Simulation summary

DFT-HSE06 predicts that O_i point defect near the interface of a-HfO2 on a-SiO2 (5.3 Å into the amorphous HfO2 from interface 1, bonded to 2 O at charge +2, bonded to 3 Hf at charge -2) (remark: one site in one model; the defect moves or rebonds away from this site; not converged with the cell's size; this method missed its lab check) has a transition level above valence band of amorphous SiO2 (0/-2) of 2.54 eV and a transition level below conduction band of amorphous SiO2 (0/-2) of 4.93 eV.

DFT-HSE06 gives the Si-site vacancy in the interface region of SiO2 on a 4H-SiC(11-20) substrate (0.7 Å into the 4H-SiC from interface 2, at a site bonded to 3 C + 1 O) (remark: one site in one model; the defect moves or rebonds away from this site; includes a wider rearrangement of the stack; its rebonding leaves an atom further out short of a bond; this method missed its lab check) a transition level above valence band of amorphous SiO2 (-1/-2) of 4.77 eV and a transition level below conduction band of amorphous SiO2 (-1/-2) of 2.70 eV.